Ga2AlN2As [P3m1]
functional: PET-MAD-S 1.6 (machine-learned potential)
lowest optical phonon frequency at Γ (imaginary shown as negative): 78.13 cm⁻¹

AgPdZr4 [Cmmm]
functional: PBEsol
enthalpy of formation: -0.30 eV per atom